Computed values

DFT-HSE06 gives MgWO4·H2O (Pnma) a theoretical minimum direct band gap of 6.62 eV and a theoretical fundamental gap including spin–orbit effects of 6.58 eV.
DFT-r2SCAN gives Ta28O33 (Cmmm) a ΔEf of -2.33 eV atom⁻¹.
r2SCAN+rVV10 predicts that rutile hafnium(IV) oxide has a net spin moment of 0.00 μB per atom.
DFT-r2SCAN gives V6NaO15 (P-1) a theoretical density of 3.60 g cm⁻³, an energy relative to competing phases of 0 meV per atom, an atomisation energy per atom of 5.78 eV atom⁻¹ and an electronic DOS g(EF) of 0.09 per eV per atom.
r2SCAN with independent particles and HSE06's gap, at 589 nm gives Ca2Li3PN4 (P21) (gap: HSE06, wavelength: 589, thickness: 500) a n at 589 nm (for ħω < direct Eg) of 2.15 and a birefringence at 589 nm (if below the direct band gap) of 0.084.
DFT-HSE06 gives IrCa3O6 (R-3) a theoretical minimum direct band gap of 2.25 eV and a theoretical fundamental gap including spin–orbit effects of 2.06 eV.
DFT-r2SCAN predicts that CaSi4O9 (10-10) (P321) has a surface energy σ of 1.21 J/m2.
DFT-r2SCAN predicts that TaMgLaSrO6 (110) (Pc) has a surface energy σ of 1.45 J/m2.